First-principles data

a free-standing (011) slab of monoclinic (P21/c) Hf₀.₅Zr₀.₅O₂ with 8 cation layers (alternating planes of hafnium and zirconium, uptake of 3 HCl per 38 Å² cell on each face) was studied in r²SCAN+rVV10 (remark: not checked against measurements; some molecules are loosely bound and turn easily; sensitive to the arrangement of H), where its mean bond length of Cl bound to 1 cation (at the face with the lower vacuum level) equals 2.51 Å, its mean Bader charge of Cl bound to 1 cation (at the face with the lower vacuum level) equals -0.67 e, its average metal–chlorine bond distance for Cl bonded to 2 cations on the side with the lower vacuum level equals 2.53 angstrom, its mean Bader (AIM) charge per Cl atom bonded to 2 cations at the face whose vacuum level lies lower equals -0.66 e, its average metal–oxygen bond distance for O bonded to 3 cations on the side with the lower vacuum level equals 2.09 angstrom and its mean Bader (AIM) charge per O atom bonded to 3 cations at the face whose vacuum level lies lower equals -1.29 e.